First-principles data

pristine W(110), (ethylcyclopentadienyl)(pyrrolyl)ruthenium adsorbed, slab cell with a surface area of 1.13 nm²
functional: RPBE//r2SCAN+rVV10
remark: not checked against measurements; crowded by its periodic images; the adsorbed molecule has a nearly broken bond
molecular ΔE_ads (negative for binding): -2.51 eV

amorphous Si3N4 with 4.3 NH2 and 4.3 NH per nm², tricarbonyl(2,3-dimethylbutadiene)ruthenium adsorbed on a full inhibitor layer of butanal (bound by butanal → C4H8O*; 0.9 per nm²), 1.16 nm² cell
functional: optB88-vdW//r2SCAN+rVV10
remark: not checked against measurements; one patch of a glass that a learned potential made; the slab has a lower form
molecular ΔE_ads (negative for binding): -0.98 eV

amorphous SiO2 surface bearing 4.1 OH groups per nm², MoCl5 adsorbed on a full inhibitor layer of tris(dimethylamino)(methyl)silane (bound by SiMe(NMe2)3 + H* → SiC5H15N2* + C2H7N; 1.4 per nm²), less one molecule per cell,, slab cell with a surface area of 1.45 nm²
functional: HSE06-D3(BJ)//r2SCAN+rVV10
remark: not checked against measurements; one patch of a glass that a learned potential made; the slab has a lower form
molecular ΔE_ads (negative for binding): -1.32 eV

pristine Ru(0001), HfCl4 adsorbed on a full inhibitor layer of hexanethiol (bound by HexSH → C6H13S* + ½ H2; 5.7 per nm²), slab cell with a surface area of 1.57 nm²
functional: optB88-vdW//r2SCAN+rVV10
remark: not checked against measurements
molecular ΔE_ads (negative for binding): -0.40 eV